Calculated properties

BaMg3TiN4 (I4_1/a) by HSE06 -> calculated least direct gap 3.73 eV
Ra2MoO5 (Pna2_1) by HSE06 -> calculated least direct gap 4.32 eV, density 7.74 g/cm³
Na3AsS4 (P6_3mc) by r2SCAN -> calculated least direct gap 2.07 eV
LiAuSe (Cmcm) by HSE06 -> calculated least direct gap 2.75 eV
K2MgSnSe4 (I-42m) by HSE06 -> calculated least direct gap 2.99 eV
CdSb2O6 (P-31m) by HSE06 -> calculated least direct gap 3.87 eV
NaMgSb (Pnma) by HSE06 -> calculated least direct gap 1.93 eV
KYCu2O4 (P4/mmm) by r2SCAN -> calculated least direct gap 0.99 eV